Computed values

N on O's site next to Y on Ge's site in α-quartz GeO2 (P3121) (charge +1, spin 1/2, about C1 symmetry, nucleus: Ge with 3 O at 1.73 to 1.79 Å and 1 N at 1.89 Å, part of the defect, 1.89 Å from the atom with the most spin) was studied in r²SCAN on HSE06 geometries (remark: a lower, rearranged state exists), where its quadrupole coupling eQVzz/h of ⁷³Ge equals 26.8 MHz and its net spin on the atom (in its Voronoi cell) equals 0.000 electrons.